Calculated properties

compound  symmetry  case  theory  density of states within about 0.2 eV of the Fermi level [states/eV per atom]  mean Fermi velocity [10⁵ m/s]  energy relative to the unstrained cell [meV/atom]  uniaxial stress, positive in tension [GPa]
CrB-type YSi  Cmcm  +1.6% uniaxial strain along [100], other dimensions held  HSE06  0.422  5.458  2.784  2.584